Calculations on trigonal MoTaS2Se2 (P3m1) (on the lattice of MoReS2Se2) with PBE+D3(BJ) yield a DOS within ~0.2 eV of E_F of 0.455 states/eV per atom.